Calculated properties

Al₆Se₅S (space group P3m1, No. 156), at 0.5 GPa
functional: r²SCAN+D3(BJ)
theoretical band gap: 1.5 eV

WCo7 (space group Fm-3m), +2% biaxial strain in the (001) plane, other dimensions held
functional: DFT-r2SCAN
theoretical band gap: 0.0 eV

Ti₄CoAg₈Al₃ (space group P4/mmm, No. 123), at 8 GPa
functional: DFT-HSE06
theoretical band gap: 0.0 eV

VPt4Ge3 (space group I4/mmm)
functional: BEEF-vdW
theoretical band gap: 0.0 eV

Hf₅Fe₄Cu (space group P4/mmm, No. 123)
functional: DFT-HSE06
theoretical band gap: 0.0 eV

PbGe7SeTe7 (space group Cm), -4.5% uniaxial strain along [100], other dimensions held
functional: DFT-PBEsol
theoretical band gap: 0.2 eV

CrCo3 (space group I4/mmm), +1% biaxial strain in the (001) plane
functional: PBEsol+DMFT
theoretical band gap: 0.0 eV

Cu₃Se₂ (space group R32, No. 155)
functional: DFT-r2SCAN
theoretical band gap: 0.0 eV

TaCu₂ (space group Cmcm, No. 63)
functional: DFT-PBEsol
theoretical band gap: 0.0 eV

LaYCu₂O₄ (space group P3̄m1, No. 164)
functional: SCAN
theoretical band gap: 2.9 eV

Pb₆SSe₄Te (space group P3m1, No. 156)
functional: sX-LDA
theoretical band gap: 0.6 eV

C₂₂H₁₉NOSe (space group P1, No. 1), at 2 GPa
functional: rVV10
remark: doubtful: the cell isn't fully relaxed
theoretical band gap: 1.8 eV

Al4InGaN2 (space group P-6m2)
functional: DFT-HSE06
theoretical band gap: 0.0 eV

GeSi₁₂C (space group R3m, No. 160), +1% biaxial strain in the (0001) plane
functional: DFT-r2SCAN
theoretical band gap: 0.0 eV

Na2ScInCl6 (space group R3), +2.25% uniaxial strain along [1-100]
functional: DFT-HSE06
theoretical band gap: 3.7 eV

CaHfPb2O6 (space group F-43m)
functional: DFT-HSE06
theoretical band gap: 4.3 eV